a-Si$_{0.69}$B$_{0.31}$O$_{1.84}$ | r²SCAN (remark: a learned potential made the glass) | ε(0) 3.659